DFT results

We ran SevenNet-0+D3(BJ) (machine-learned potential) on orthorhombic SiSe2 (Ibam) (+0.5% biaxial strain in the (100) plane) (remark: doubtful: it relaxed to a cell whose proportions differ from the given one's by over 8%) and found that its energy relative to the unstrained cell is 0.161 meV/atom and its mean in-plane stress, positive in tension is 0.190 GPa.